1. HfTiS4 (space group C2/c), sheet, 2 layers: PBE E_vac − E_CBM 5.71 eV
2. (112̄0) Hg₂SeTe surface (space group R3m, #160), 9.1 Å film: r2SCAN+rVV10 E_vac − E_CBM 4.45 eV